DFT results

[Al(NMe2)3]2 adsorbed on α-cristobalite SiO2(101) with 4.9 single silanols per nm² (coverage 0.61 per nm², intact) was studied in r2SCAN+rVV10, where its shortest H-bond distance r(H···N), surface O-H donor equals 1.62 angstrom, its largest Al-N bond length change, adsorbed minus free molecule equals 0.058 angstrom and its largest C-N bond length change, adsorbed minus free molecule equals 0.029 angstrom.